Simulation summary

| Compound | Space group | System | Theory | Remark | Result |
|---|---|---|---|---|---|
| Mg2Cd2S3Se (0 1 0) surface | Cm | 8.2 Å film | TASK | - | CBM depth below vacuum 2.53 eV |
| ZrCo2BSi | I4mm | - | hybrid DFT (HSE06) | - | density of states within about 0.4 eV of the Fermi energy 0.281 states/eV per atom |
| CdI2-type hafnium diselenide | - | Mn-for-Hf substitution, 1 in 9 | sX-LDA | doubtful: the run may have ended in a false, metastable or unconverged electronic or spin state | calculated occupied-unoccupied gap 0.000 eV; total spin moment ms of the cell 1 μ_B; max. atomic spin moment ms 2.458 μ_B |
| strontium peroxide (0 1 0) surface | C2/c | 3.8 Å film | r2SCAN+rVV10 | - | surface formation energy 1.01 J m-2 |
| V3C (1 0 0) surface | Pmmn | 10.4 Å film | r2SCAN+D3(BJ) | - | density of states within about 0.2 eV of the Fermi energy 1.023 states/eV per atom |
| YMn2Ge2 | I4/mmm | neutral Y interstitial, 25-atom cell, from the pure elements | hybrid DFT (HSE06) | doubtful: it includes the strain energy of another functional's geometry | formation enthalpy 6.03 eV |
| Mg2HgZnSe4 (1 0 0) surface | I-42m | 14.8 Å film | N12 | - | calculated minimum vertical band gap 1.456 eV |
| Ca3Cu2Zn2P4 | P-3m1 | Sb-for-P substitution (3-fold site), 1 in 12 | SevenNet-0 (machine-learned potential) | - | substitution energy E_sub 1.06 eV |
| WMoCr | P3m1 | neutral W vacancy (14-fold site), 36-atom cell, from the pure elements | DFT (PBEsol) | - | formation enthalpy 3.64 eV |
| Fr2Tl3I5 | C2/m | neutral Tl vacancy (6-fold site), 30-atom cell | r2SCAN+rVV10 | - | calculated largest Eg near the Fermi energy 2.868 eV; calculated occupied-unoccupied gap 0.000 eV |
| Ni3Fe2Cu3 | Cmmm | - | PET-OMat-S (machine-learned potential) | - | bulk modulus B0 160 GPa |
| Lu2CCl2 | R-3m | - | HSE06+D3 | - | cell volume per atom 20.7 A^3/atom |
| ordered Mg0.75Zn0.25O (1 0 0) surface | Imm2 | 7.0 Å film | hybrid DFT (HSE06) | - | calculated minimum vertical band gap 3.842 eV |
| Rb4Mg4BiAs3 | I4mm | - | CAM-B3LYP | doubtful: it includes the strain energy of another functional's geometry | mixing energy relative to RbMgAs and RbMgBi in the P4/nmm structure 15.33 meV per atom |
| La3Pt9ZnB2 | P-3m1 | Cl substituting for B, 1 in 4 | DFT (r2SCAN) | - | density of states within about 0.4 eV of the Fermi energy 0.248 states/eV per atom |
| MgInVCl6 | P312 | (11-20) surface, 12.6 Å film | DFT (r2SCAN) | - | IP 6.29 eV |